Simulation summary

intermetallic PdAgZn₃ (space group P2₁/m)
functional: r2SCAN
mean Bader basin volume V_Bader of Pd: 17.8 Å^3
mean Bader basin volume V_Bader of Ag: 16.9 Å^3
mean Bader basin volume V_Bader of Zn: 12.6 Å^3

Rb2NbI2Cl4 (space group Fmmm)
functional: r2SCAN+rVV10
mean Bader basin volume V_Bader of Rb: 29.3 Å^3
mean Bader basin volume V_Bader of Nb: 13.0 Å^3
mean Bader basin volume V_Bader of I: 45.9 Å^3
mean Bader basin volume V_Bader of Cl: 32.6 Å^3